{"compound": "MnPdGe", "system": "(10-10) film, about 10 Å thick, with Pt for the outermost Pd", "method": "LDA", "work function [eV]": 5.03}
{"compound": "Cd5S3Se2", "space_group": "R3m", "system": "(11-20) surface, 4.3 Å film", "method": "PBE", "nearest-neighbor distance averaged over all atoms [Å]": 2.512, "film thickness measured between the outermost atomic centers [Å]": 2.763, "shortest interatomic distance [Å]": 2.481}
{"compound": "intermetallic RbAu4In2(101) surface", "space_group": "I4/mcm", "system": "15.1 Å film", "method": "r²SCAN+SOC", "work function [eV]": 3.46}
{"compound": "spinel MgRh2O4", "system": "zinc substituting for magnesium, 1 in 4", "method": "PBEsol", "ΔE_sub [eV]": 2.38}
{"compound": "half-Heusler MgPtSb(110) surface", "space_group": "F-43m", "system": "11.2 Å film", "method": "LDA", "remark": "doubtful: it includes the strain energy of another functional's geometry", "surface formation energy [J/m^2]": 1.06}
{"compound": "HfZr3C3N", "space_group": "R3m", "system": "sodium substituting for hafnium, 1 in 4", "method": "PBEsol", "ΔE_sub [eV]": 5.34}
{"compound": "RuRh2CoAl4", "space_group": "P4mm", "method": "PBEsol", "length of lattice vector a [Å]": 2.942, "lattice constant c [Å]": 11.73, "mass density [g/cm^3]": 7.744, "nearest-neighbor distance averaged over all atoms [Å]": 2.527, "shortest interatomic distance [Å]": 2.475}
{"compound": "4H-SnS2", "system": "freestanding sheet, 2 layers", "method": "PBE+D3(BJ)", "mh* (harmonic average over directions) [m0]": 0.464}
{"compound": "H2P2ZrO6", "space_group": "P-3m1", "system": "freestanding sheet, 1 layer", "method": "r²SCAN", "ionisation energy [eV]": 6.87}
{"compound": "ordered Sn0.5Si0.5Ge2N4", "space_group": "C2/m", "method": "r²SCAN+D3(BJ)", "conduction-band effective mass [m0]": 0.22}
{"compound": "AlB2P3", "space_group": "P3m1", "system": "silicon substituting for aluminum, 1 in 4", "method": "optB88-vdW", "remark": "doubtful: it includes the strain energy of another functional's geometry", "ΔE_sub [eV]": 1.10}
{"compound": "α-Al2O3", "space_group": "R-3c", "system": "(0001) surface, 6.6 Å film", "method": "r²SCAN", "ionisation energy [eV]": 7.23}